DFT results

HSE06+D3(BJ) run on C32H22CuN8O4S4 (space group P1), external pressure of 4 GPa (remark: doubtful: the cell isn't fully relaxed) finished: hole mass (harmonic mean over directions) = 2.893 m_e, largest spin moment on one atom = 0.454 μB
r²SCAN+D3(BJ) run on C4H6N4O3Se2 (space group P-1) (remark: doubtful) finished: hole mass (harmonic mean over directions) = 5.952 m_e